Computed values

According to r2SCAN+rVV10, triclinic C<sub>15</sub>H<sub>10</sub>BrClO<sub>3</sub>S (space group No. 2) has a m<sub>h</sub>* (2° from a) of 2.0 m_e and an effective mass of holes in a direction inclined at 14° to [1−1−1] of 24 m_e. According to r2SCAN+rVV10, rhombohedral TaBS (space group No. 166) has a DOS at the Fermi level of 0.15 per eV per atom. At the hybrid DFT (HSE06) level, tetragonal Am<sub>2</sub>MnBaS<sub>5</sub> (space group No. 140) shows a theoretical E<sub>gap</sub> of 0.88 eV. At the DFT (r2SCAN) level, tetragonal In<sub>3</sub>Pt<sub>4</sub>Sr<sub>2</sub>Ge (space group No. 115) shows a L* of 83, a CIELAB a* of 0.00, a b* (CIELAB color) of 11 and a metric chroma C*<sub>ab</sub> of 11. At the DFT (r2SCAN) level, Ho5NiPb3 (space group P63/mcm) shows a mean imaginary part of the interband dielectric function from 800 to 2500 nm of 29. At the DFT (r2SCAN) level, Au8InSi2 (space group C2/m) shows a formation enthalpy of -0.01 eV atom⁻¹. According to hybrid DFT (HSE06), CsPH (space group P1) has a theoretical E<sub>gap</sub> of 2.70 eV. According to r2SCAN+rVV10, orthorhombic Bi<sub>2</sub>InRbCs<sub>2</sub> (space group No. 72) has a principal EFG component V<sub>zz</sub> at the Cs site of -7.84 ×10²¹ V/m², an electric field gradient asymmetry η at the cesium nucleus of 0.53, a Cs quadrupolar coupling magnitude of 0.650 MHz, a highest nuclear quadrupole resonance frequency of cesium of 0.135 MHz, a principal EFG component V<sub>zz</sub> at the Rb site of -5.53 ×10²¹ V/m² and an electric field gradient asymmetry η at the rubidium nucleus of 0.64. At the r2SCAN+rVV10 level, monoclinic Mo<sub>6</sub>CuTe<sub>6</sub> (space group No. 5) shows a theoretical E<sub>gap</sub> of 0.00 eV. According to DFT (r2SCAN), tetragonal TaLaN<sub>2</sub>S (space group No. 99) has an E<sub>coh</sub> with spin-orbit coupling of 6.46 eV atom⁻¹. At the r2SCAN with spin–orbit coupling level, Y2O3 (space group P21/m) shows a hole-band spin splitting of 0.00 meV, a valence-band linear Rashba/Dresselhaus spin-splitting coefficient of 0.00 eV Å, a SOC-induced conduction-band spin splitting of 0.00 meV and a coefficient α of the linear-in-k spin splitting in the conduction band of 0.00 eV Å. At the DFT (r2SCAN) level, monoclinic AuCuPt<sub>2</sub> (space group No. 12) shows a K<sub>0</sub> of 214 GPa. According to DFT (r2SCAN), cubic RuMn<sub>2</sub>Cr (space group No. 225) has a total magnetic moment per atom of 1.02 μB per atom. At the r2SCAN+rVV10 level, Cs2MgZn2Se4 (space group C2/m) shows a cell volume per atom of 27.6 Å^3/atom. At the DFT (r2SCAN) level, orthorhombic PtFe<sub>3</sub> (space group No. 47) shows an average Bader charge of Fe of 0.31 e and an average Bader charge of Pt of -0.94 e. According to r2SCAN with spin–orbit coupling, triclinic C<sub>10</sub>H<sub>10</sub>O<sub>7</sub> (space group No. 2) has a hole-band spin splitting of 0.00 meV, a valence-band linear Rashba/Dresselhaus spin-splitting coefficient of 0.00 eV Å, a SOC-induced conduction-band spin splitting of 0.00 meV and a coefficient α of the linear-in-k spin splitting in the conduction band of 0.00 eV Å. At the r2SCAN+rVV10 level, rhombohedral CaSrAsCl (space group No. 160) shows a shortest Ca–As distance of 2.89 Å, a shortest Sr–As distance of 3.03 Å and a shortest Sr–Cl distance of 3.16 Å. According to DFT (r2SCAN), orthorhombic In<sub>2</sub>ZrHf (space group No. 65) has a K<sub>0</sub> of 104 GPa. According to DFT (r2SCAN), rhombohedral AgKB<sub>2</sub>Cl<sub>8</sub> (space group No. 148) has a m<sub>e</sub>* in the ab plane of 1.0 m_e and an electron effective mass m<sub>e</sub>* along the c direction of 1.2 m_e. According to DFT (r2SCAN), Dion–Jacobson layered perovskite Nb<sub>2</sub>LaRbO<sub>7</sub> (space group No. 123) has an E<sub>hull</sub> of 20 meV per atom, a crystal binding energy relative to isolated atoms of 6.49 eV atom⁻¹ and a density of 5.15 g cm⁻³. At the DFT (r2SCAN) level, tetragonal Rh<sub>4</sub>WMg<sub>3</sub> (space group No. 139) shows a C<sub>abs</sub>/V of a small sphere in water (400–700 nm) of 12 μm²/μm³ and a C<sub>abs</sub>/V of a small sphere in water (700–1350 nm) of 4.2 μm²/μm³. According to r2SCAN+U, triclinic RuCrLaO<sub>6</sub> (space group No. 2) has a bulk-to-shear modulus ratio of 2.94, a longitudinal speed of sound of 6.28 km s⁻¹, a shear wave velocity of 3.04 km s⁻¹, a v<sub>m</sub> of 3.42 km s⁻¹, a Debye temp. of 433 K and a lower limit of lattice thermal conductivity of 1.2 W/mK. At the DFT (r2SCAN) level, monoclinic Zn<sub>3</sub>AgBa<sub>2</sub> (space group No. 8) shows a cell volume per atom of 26.4 Å^3/atom. At the r2SCAN+rVV10 level, SiSeBr (space group P2/m) shows an electron effective mass m* of 0.43 m_e.